Calculated properties

compound, space group, case, method, remark, result
Rh, Fm-3m, mode I cleavage on (100), r2SCAN, this method missed its lab check; leaves out plastic flow and lattice trapping, Griffith mode-I fracture toughness (lowest over the crack front's directions) 1.50 MPa m^0.5; Griffith mode-I fracture toughness (highest over the crack front's directions) 1.52 MPa m^0.5
AlRu, Pm-3m, mode I cleavage on (310), r2SCAN, this method missed its lab check; r2SCAN probably overstates the clean faces' magnetism; leaves out plastic flow and lattice trapping, Griffith mode-I fracture toughness (lowest over the crack front's directions) 1.28 MPa m^0.5; Griffith mode-I fracture toughness (highest over the crack front's directions) 1.30 MPa m^0.5
WSi2, I4/mmm, "mode I cleavage on (103), C11b-structured", r2SCAN, this method missed its lab check; leaves out plastic flow and lattice trapping, Griffith mode-I fracture toughness 1.63 MPa m^0.5
Ga2O3, C2/m, "cleavage on the (001) plane, β-gallia-type structure, axes b < c < a, β = 104°", r2SCAN, this method missed its lab check; may depend on the slab's thickness; leaves out plastic flow and lattice trapping, Griffith mode-I fracture toughness (lowest over the crack front's directions) 0.80 MPa m^0.5; Griffith mode-I fracture toughness (highest over the crack front's directions) 0.83 MPa m^0.5
TaN, P-6m2, "mode I cleavage on (11-20), in the WC structure", r2SCAN, this method missed its lab check; r2SCAN probably overstates the clean faces' magnetism; leaves out plastic flow and lattice trapping, Griffith mode-I fracture toughness (lowest over the crack front's directions) 1.99 MPa m^0.5; Griffith mode-I fracture toughness (highest over the crack front's directions) 2.05 MPa m^0.5
ZnS, F-43m, mode I cleavage on (111), r2SCAN, this method missed its lab check; may depend on the slab's thickness; leaves out plastic flow and lattice trapping, Griffith mode-I fracture toughness (lowest over the crack front's directions) 0.405 MPa m^0.5; Griffith mode-I fracture toughness (highest over the crack front's directions) 0.411 MPa m^0.5
Cu, Fm-3m, mode I cleavage on (100), r2SCAN, this method missed its lab check; leaves out plastic flow and lattice trapping, Griffith mode-I fracture toughness (lowest over the crack front's directions) 0.73 MPa m^0.5; Griffith mode-I fracture toughness (highest over the crack front's directions) 0.78 MPa m^0.5
Mo, Im-3m, mode I cleavage on (310), r2SCAN, this method missed its lab check; r2SCAN probably overstates the clean faces' magnetism; leaves out plastic flow and lattice trapping, Griffith mode-I fracture toughness (lowest over the crack front's directions) 1.54 MPa m^0.5; Griffith mode-I fracture toughness (highest over the crack front's directions) 1.57 MPa m^0.5